DFT results

* tetragonal LaYNb2O8 (space group I-4, tetragonal): optB88-vdW (remark: doubtful: the cell and its end members may not have kept one structure) energy of mixing from LaNbO4 and YNbO4 in the I41/a structure 12.11 meV/atom